First-principles data

CaCd2ZnO4 (#10) / r2SCAN shifted to the HSE06 gap / refractive index n at 11° from [100] (λ = 589 nm) 2.21 / RI at 589 nm (along b) 2.23 / principal refractive index at 589 nm (axis inclined 30° to c) 2.23